Task: estimate the TASK result for the barium strontium cadmium arsenide BaSrCdAs2 (Cmc21, no. 36).
Answer: electron effective mass m* 0.23 m₀

Task: estimate the DFT-PBEsol result for SnMg2GeAs3P (P1, no. 1).
Answer: electron effective mass m* 0.08 m₀

Q: What does DFT-r2SCAN give for Cd3BeTe3S (Cm, no. 8)?
A: The electron effective mass m* is 0.14 m₀.

Q: What does DFT-HSE06 give for MgCs2I3Cl (Immm, no. 71)?
A: The electron effective mass m* is 0.41 m₀.

Q: What does N12 give for Rb2I2BrCl (Cm) (1 + 1 superlattice)?
A: The electron effective mass m* is 0.90 m₀.

Task: estimate the DFT-PBEsol result for the calcium palladium oxide CaPdO3 (P6322, no. 182) (remark: doubtful).
Answer: electron effective mass m* 2.07 m₀

Q: What does DFT-PBEsol give for ZnInAlSeS3 (P1)?
A: The electron effective mass m* is 0.21 m₀.

Task: estimate the WC result for ZrCdCu2S2Se2 (Fmm2, no. 42).
Answer: electron effective mass m* 0.73 m₀

Q: What does r2SCAN+D3(BJ)-ATM give for Rb2TlSbO4 (Imm2)?
A: The electron effective mass m* is 0.73 m₀.

Q: What does DFT-PBEsol give for the potassium lutetium indium bromide KLuIn2Br6 (R3, no. 146)?
A: The electron effective mass m* is 0.95 m₀.

Q: What does DFT-r2SCAN give for SnSi5C6 (P31m, no. 157)?
A: The electron effective mass m* is 0.38 m₀.

Task: estimate the DFT-r2SCAN result for Al3As2Sb (I-4m2) (remark: doubtful).
Answer: electron effective mass m* 0.34 m₀